DFT results

Task: estimate the GGA-PBEsol result for LaYFe<sub>2</sub>CSi<sub>2</sub> in Cm (ε_[010] = +2.4%, uniaxial).
Answer: electronic density of states near the Fermi level (within about 0.2 eV) 0.490 states/eV per atom, strain-induced change in total energy 5.550 meV atom⁻¹ and σ (uniaxial, tension positive) 4.605 GPa

Task: estimate the HSE result for Hf<sub>4</sub>MoN<sub>4</sub> in I4/m.
Answer: electronic density of states near the Fermi level (within about 0.2 eV) 0.117 states/eV per atom

Task: estimate the HISS result for TaRh in Pm-3m.
Answer: electronic density of states near the Fermi level (within about 0.2 eV) 0.977 states/eV per atom and Fermi-surface average of v<sub>F</sub> 5.800 10⁵ m/s

Task: estimate the HSE result for Ag2CdSiS3Te in Pc.
Answer: calculated electronic band gap 2.0 eV

Q: What does DD-r2SCANH give for AsSeBr in P63mc?
A: The calculated direct gap E<sub>g</sub>,dir is 1.872 eV.

Q: What does GGA-PBEsol give for VMnAl<sub>2</sub> in P4/mmm (under biaxial strain of -1.5% in the (001) plane)?
A: The electronic density of states near the Fermi level (within about 0.2 eV) is 0.716 states/eV per atom, the Fermi-surface average of v<sub>F</sub> is 3.119 10⁵ m/s, the spin polarization ratio near the Fermi energy is -0.61 %, the largest atomic spin magnetic moment is 2.374 Bohr magnetons, the MAE per atom (> 0 for easy axis) is 0.070 meV atom⁻¹ and the uniaxial magnetocrystalline anisotropy constant K<sub>u</sub> (positive for easy axis) is 0.842 MJ/m³.

Q: What does rev-vdW-DF2 give for Pb5CdSe3S3 in P4/mmm?
A: The mean atomic volume is 27 Å³/atom.

Q: What does GGA-PBEsol give for Sr<sub>2</sub>RhFeSi<sub>2</sub> in P-4m2?
A: The ΔE<sub>f</sub> is -0.6 eV atom⁻¹.